DFT (PBEsol) predicts that NbVBr₆ [Fm-3m] has a net magnetization of 0.2 μ_B/atom. rSCAN gives SrCu₄P₃ [P4/mmm] (remark: doubtful: it includes the strain energy of another functional's geometry) a heat of formation of -0.5 eV atom⁻¹. r²SCAN+D3(BJ) gives C₂₂H₁₅F₂O₆P [P1] a cell volume per atom of 11 Å^3/atom. revTPSS predicts that Zr3NbN [Pm-3m] has a heat of formation of -0.7 eV atom⁻¹. DFT (PBEsol) predicts that LaSnO [P4/nmm] has a cell volume per atom of 23 Å^3/atom. DFT (PBEsol) predicts that Pb₂MoO₄ [I4/mmm] has a DOS near EF (about ±0.2 eV) of 0.407 states/eV per atom. DFT (PBEsol) gives Pd₈Te [I4/mmm] ([110] axis strained uniaxially by +2.25%) a cell volume per atom of 15 Å^3/atom. MACE-MPA-0 (machine-learned potential) predicts that Ti₂ScN [R3m] has a bulk elastic modulus of 131 GPa.